SiSe2 in I-42d, (101) surface / r2SCAN meta-GGA / surface energy 0.1 J/m2
orthorhombic GaNdSrO4 in Aem2 / r2SCAN meta-GGA / energy of formation -3.0 eV/atom